Crystal & Space group & Method & Result \\
\hline
Cd₅Na₃ & No. 119 & r2SCAN+rVV10 & intermediate-to-maximum principal plasma frequency ratio 1; solar absorption efficiency of a flat surface 21 %; visible light transmission (VLT) at 10 nm film thickness 24 %; −Re(ε)/Im(ε) at a wavelength of 633 nm 1.51; reflectance (633 nm) 81 %; polarization contrast in reflectance at 633 nm 2 points \\
tetragonal Nb₅Ge₃ & - & r2SCAN meta-GGA & intermediate-to-maximum principal plasma frequency ratio 1; solar absorption efficiency of a flat surface 43 %; visible light transmission (VLT) at 10 nm film thickness 20 %; −Re(ε)/Im(ε) at a wavelength of 250 nm 0.09; reflectance (250 nm) 47 %; polarization contrast in reflectance at 250 nm 1 points \\
ReTaHf & No. 74 & r2SCAN meta-GGA & intermediate-to-maximum principal plasma frequency ratio 0.89; solar absorption efficiency of a flat surface 41 %; visible light transmission (VLT) at 200 nm film thickness 0.00 %; −Re(ε)/Im(ε) at a wavelength of 555 nm 0.00; reflectance (555 nm) 60 %; polarization contrast in reflectance at 555 nm 5 points \\
Co₆Pa₂B & No. 225 & r2SCAN meta-GGA & intermediate-to-maximum principal plasma frequency ratio 1; solar absorption efficiency of a flat surface 46 %; visible light transmission (VLT) at 200 nm film thickness 0.00 %; −Re(ε)/Im(ε) at a wavelength of 555 nm 0.00; reflectance (555 nm) 52 %; polarization contrast in reflectance at 555 nm 0 points \\
Sn₅Cu₃Ba₂ & No. 72 & r2SCAN meta-GGA & intermediate-to-maximum principal plasma frequency ratio 1; solar absorption efficiency of a flat surface 40 %; visible light transmission (VLT) at 10 nm film thickness 25 %; −Re(ε)/Im(ε) at a wavelength of 633 nm 0.07; reflectance (633 nm) 54 %; polarization contrast in reflectance at 633 nm 13 points \\
Pt₃Hf₂ & No. 139 & r2SCAN+rVV10 & intermediate-to-maximum principal plasma frequency ratio 1; solar absorption efficiency of a flat surface 51 %; visible light transmission (VLT) at 10 nm film thickness 43 %; −Re(ε)/Im(ε) at a wavelength of 633 nm 0.00; reflectance (633 nm) 31 %; polarization contrast in reflectance at 633 nm 1 points \\
rhombohedral silver antimony telluride & - & r2SCAN meta-GGA & intermediate-to-maximum principal plasma frequency ratio 0.98; solar absorption efficiency of a flat surface 33 %; visible light transmission (VLT) at 10 nm film thickness 5 %; −Re(ε)/Im(ε) at a wavelength of 633 nm 0.00; reflectance (633 nm) 71 %; polarization contrast in reflectance at 633 nm 5 points \\
SnRh₂ & No. 62 & r2SCAN meta-GGA & intermediate-to-maximum principal plasma frequency ratio 0.79; solar absorption efficiency of a flat surface 39 %; −Re(ε)/Im(ε) at a wavelength of 1550 nm 0.00; reflectance (1550 nm) 65 %; polarization contrast in reflectance at 1550 nm 13 points \\